Sb2NaTe4 [P3m1] was studied in r2SCAN, where its density of states within about 0.2 eV of the Fermi energy equals 0.451 states/eV per atom. Within OFR2, MnNi7 [I4/mmm] (on the lattice of MnFe7) is found to have a density of states within about 0.2 eV of the Fermi energy of 1.503 states/eV per atom, a spin polarization ratio near the Fermi energy of -50.52 % and a largest local spin magnetic moment μ_spin of 3.402 μ_B. Y3Ga2SiGe [Cm] was studied in HSE06, where its density of states within about 0.2 eV of the Fermi energy equals 0.368 states/eV per atom, its Hill shear modulus equals 54.73 GPa, its E_Hill equals 133.8 GPa, its VRH Poisson's ratio equals 0.223, its vL (polycrystal) equals 5.281 km s⁻¹ and its polycrystalline shear wave velocity equals 3.154 km s⁻¹. Al4NP2Sb [Pmm2] was studied in r2SCAN, where its density of states within about 0.2 eV of the Fermi energy equals 0.058 states/eV per atom. NbWMo6 [P4/mmm] was studied in WC, where its density of states within about 0.2 eV of the Fermi energy equals 0.527 states/eV per atom. Within LDA, 1T-TiSe2 [P-3m1] is found to have a density of states within about 0.2 eV of the Fermi energy of 0.326 states/eV per atom and a mean Fermi speed of 4.137 10⁵ m/s. Within HISS+SOC, TiNb5NiPt [Pmm2] is found to have a density of states within about 0.2 eV of the Fermi energy of 0.530 states/eV per atom. CrPt5 [P4/mmm] ((001) in-plane biaxial strain of -0.5%) was studied in r2SCAN, where its density of states within about 0.2 eV of the Fermi energy equals 1.086 states/eV per atom, its spin polarization ratio near the Fermi energy equals 40.30 % and its largest local spin magnetic moment μ_spin equals 2.898 μ_B. Ca3LaSe4 [Cmmm] was studied in WC, where its density of states within about 0.2 eV of the Fermi energy equals 0.280 states/eV per atom. Zr2FeIr2CoAl2 [P-4m2] (at the lattice parameters of Ti2FeIr2CoAl2) was studied in r2SCAN, where its density of states within about 0.2 eV of the Fermi energy equals 0.141 states/eV per atom, its spin polarization ratio near the Fermi energy equals 74.84 % and its largest local spin magnetic moment μ_spin equals 1.196 μ_B. Within AM05+SOC, NbRuCoIr [F-43m] is found to have a density of states within about 0.2 eV of the Fermi energy of 1.889 states/eV per atom, a largest local spin magnetic moment μ_spin of 1.015 μ_B and a maximum absolute local orbital moment of 0.095 μ_B. LuCu5 [P6/mmm] was studied in WC, where its density of states within about 0.2 eV of the Fermi energy equals 0.507 states/eV per atom.